Relaxed structures from a DFT study of interstitial B at the coincidence interface of Si-terminated NiSi2(111) with Ti-terminated TiN(111)

They can include metastable forms and reference structures, such as a clean host or a free molecule. Learned potentials proposed many of the starting structures, and made any amorphous part.

A slab (N36Ni35Si70Ti48, net moment 5.6 μB), relaxed in r2SCAN with the first 45 atoms held:
189
Lattice="9.52 3.2978 0 -7.616 6.5957 0 0 0 36.29" pbc="T T F"
N 3.157 1.159 12.534
N 0.295 1.735 12.628
N 5.086 3.35 12.628
N -3.527 4.989 12.628
N -2.555 2.259 12.672
N 7.907 2.807 12.701
N 2.234 3.922 12.666
N -0.645 4.449 12.701
N -6.39 5.574 12.666
N 4.113 6.116 12.701
N 1.253 6.656 12.745
N -1.605 7.173 12.666
Ti 4.711 1.685 13.67
Ti 1.925 2.243 13.67
Ti -4.781 6.147 13.67
Ti -0.062 0.108 13.814
Ti 3.856 4.473 13.814
Ti -1.939 5.492 13.814
Ti -0.971 2.774 13.925
Ti -3.793 3.373 13.925
Ti 6.619 3.927 13.925
Ti 0.979 4.978 13.91
Ti 2.844 7.257 13.91
Ti -0.063 7.733 13.91
Si 1.121 2.339 15.942
Si 5.196 2.333 15.942
Si -4.462 5.402 15.942
Si 2.997 5.608 15.928
Si -0.526 5.669 15.928
Si 1.288 8.69 15.928
Si -2.555 2.259 15.977
Ni 3.157 1.159 16.403
Ni -0.691 1.114 16.601
Ni -2.496 4.445 16.601
Ni 5.042 4.515 16.601
Ni 1.219 4.474 16.86
Ni 3.159 7.717 16.86
Ni -0.619 7.776 16.86
Si -0.662 3.339 17.449
Si 3.169 3.348 17.356
Si 6.954 3.377 17.449
Si -6.36 6.671 17.356
Si -2.569 6.651 17.356
Si 5.083 6.656 17.449
Si 1.253 6.656 17.575
Si -1.595 7.201 4.605
Ti -0.015 0.05 6.503
Ti 4.754 1.706 6.487
Ti 1.89 2.273 6.502
Ti -0.984 2.81 6.503
Ti -3.811 3.353 6.503
Ti 6.645 3.89 6.492
Ti 3.784 4.454 6.503
Ti 0.917 5.024 6.493
Ti -1.917 5.562 6.491
Ti -4.756 6.11 6.489
Ti 2.836 7.216 6.507
Ti -0.02 7.754 6.495
N 1.571 0.611 7.646
N -1.29 1.154 7.657
N 6.33 2.257 7.669
N 3.465 2.822 7.658
N 0.617 3.363 7.652
N -2.238 3.891 7.671
N -5.092 4.461 7.653
N 5.378 5.007 7.657
N 2.519 5.564 7.656
N -0.33 6.103 7.672
N -3.188 6.653 7.662
N 1.58 8.308 7.669
Ti 3.154 1.168 8.864
Ti 0.298 1.713 8.879
Ti -2.556 2.254 8.891
Ti 7.923 2.804 8.898
Ti 5.057 3.36 8.886
Ti 2.205 3.919 8.878
Ti -0.653 4.45 8.898
Ti -3.505 4.995 8.886
Ti -6.365 5.56 8.878
Ti 4.108 6.11 8.891
Ti 1.259 6.663 8.908
Ti -1.6 7.199 8.879
N 4.752 1.712 10.14
N 1.879 2.268 10.137
N -4.776 6.098 10.136
N -0.035 0.054 10.159
N -0.97 2.804 10.168
N -3.822 3.356 10.168
N 6.645 3.906 10.167
N 3.794 4.48 10.159
N 0.94 5.016 10.17
N -1.904 5.541 10.162
N 2.833 7.21 10.172
N -0.012 7.747 10.174
Ti 1.559 0.602 11.381
Ti 6.358 2.258 11.438
Ti 3.473 2.822 11.383
Ti 0.605 3.382 11.439
Ti -5.107 4.434 11.439
Ti -3.177 6.649 11.38
Ti -1.287 1.156 11.451
Ti -2.235 3.907 11.453
Ti 5.376 5.01 11.451
Ti 2.514 5.563 11.473
Ti -0.324 6.109 11.473
Ti 1.568 8.295 11.476
Si 3.157 1.16 18.836
Si -0.653 1.152 18.947
Si -2.547 4.459 18.946
Si 5.058 4.465 18.946
Si 1.253 4.467 19.095
Si -0.643 7.752 19.095
Si 3.151 7.751 19.095
Ni 3.189 3.335 19.738
Ni -2.593 6.644 19.74
Ni -6.354 6.694 19.739
Ni -0.673 3.335 19.782
Ni 6.957 3.387 19.789
Ni 5.093 6.648 19.786
Ni 1.254 6.658 19.906
Si 5.065 2.244 20.545
Si 1.266 2.27 20.54
Si -4.472 5.56 20.546
Si -2.553 2.258 20.591
Si -0.678 5.545 20.555
Si 3.18 5.539 20.56
Si 1.26 8.884 20.561
Si -0.658 3.346 22.111
Si 3.176 3.347 22.086
Si 6.963 3.371 22.119
Si -6.353 6.679 22.088
Si -2.575 6.651 22.088
Si 5.079 6.651 22.118
Si 1.253 6.659 22.182
Ni 5.069 2.248 22.886
Ni -2.55 2.258 22.92
Ni 1.262 2.278 22.87
Ni -0.677 5.547 22.877
Ni 3.174 5.544 22.888
Ni -4.473 5.552 22.882
Ni 1.263 8.883 22.888
Si -0.637 1.176 23.683
Si 3.153 1.159 23.661
Si 5.067 4.45 23.679
Si -2.569 4.456 23.686
Si 1.248 4.466 23.666
Si -0.643 7.753 23.66
Si 3.154 7.753 23.681
Si -2.555 2.255 25.242
Si 1.261 2.269 25.214
Si 5.061 2.26 25.232
Si -4.463 5.556 25.23
Si -0.667 5.561 25.221
Si 3.159 5.556 25.235
Si 1.259 8.869 25.236
Ni -0.636 1.174 25.997
Ni 3.148 1.159 25.969
Ni -2.564 4.455 26.001
Ni 1.241 4.469 25.982
Ni 5.062 4.461 25.986
Ni -0.642 7.755 25.966
Ni 3.154 7.755 26.005
Si -0.655 3.367 26.794
Si 3.165 3.353 26.775
Si 6.956 3.354 26.774
Si 5.057 6.639 26.81
Si -6.349 6.668 26.805
Si -2.558 6.679 26.775
Si 1.236 6.667 26.803
Si -0.637 1.171 28.363
Si 3.181 1.171 28.408
Si -2.556 4.449 28.366
Si 5.058 4.428 28.417
Si 1.24 4.464 28.357
Si -0.671 7.774 28.404
Si 3.157 7.756 28.379
Ni 3.111 3.38 29.003
Ni 7.008 3.387 29.001
Ni -2.551 6.614 29.003
Ni -0.653 3.363 29.077
Ni -6.386 6.646 29.07
Ni 1.274 6.64 29.069
Ni 5.063 6.686 29.074
Si -2.57 2.239 29.767
Si 1.277 2.261 29.77
Si 3.17 5.533 29.773
Si -4.445 5.586 29.779
Si -0.666 5.584 29.769
Si 1.225 8.856 29.77
